Computed values

Task: estimate the ωB97X-D3(BJ) result for gaseous WS3 (name: tungsten trisulfide).
Answer: zero-point energy correction 0.139 eV

Q: What does HSE06-D3(BJ)//r2SCAN+rVV10 give for the reaction Al* + 3 F* + Sn(acac)2(g) → AlF2(acac)(g) + SnF(acac)(g) at the added Al atom (originally bonded to 5 F) on α-AlF3(01-12) with one added AlF3 unit (1.92 nm² cell) (remark: r2SCAN+rVV10 missed its lab check on which materials etch)?
A: The overall reaction energy, normalized per atom removed is 1.77 eV.